We ran r2SCAN on RhZrSc4 [C2/m, no. 12] and found that its incompressibility is 75 GPa.
When Sc5SbSe4 [Immm] is calculated with r2SCAN, the incompressibility is 83 GPa.
When VNi3Se3S [R3m, no. 160] is calculated with r2SCAN, the incompressibility is 46 GPa.
When Ni2EuAs2 [I4/mmm, no. 139] is calculated with r2SCAN, the incompressibility is 87 GPa.
When Ta2Ba5O9Cl2 [P63/mmc, no. 194] is calculated with r2SCAN, the incompressibility is 55 GPa.
When GaPtHf [P-62c, no. 190] is calculated with r2SCAN, the incompressibility is 179 GPa.
We ran r2SCAN+U on Fe8O9 [P-1, no. 2] and found that its incompressibility is 157 GPa.
We ran r2SCAN on MoLa2Te3O12 [Pnma, no. 62] and found that its incompressibility is 53 GPa.
We ran r2SCAN+U on NiIrAsO6 [P-31c] and found that its incompressibility is 165 GPa.
When CoGe2 [I4/mcm] is calculated with r2SCAN, the incompressibility is 144 GPa.
We ran r2SCAN on jacutingaite (Pt2HgSe3) and found that its incompressibility is 62 GPa.
We ran r2SCAN on Al6AuSr [P4/mmm, no. 123] and found that its incompressibility is 76 GPa.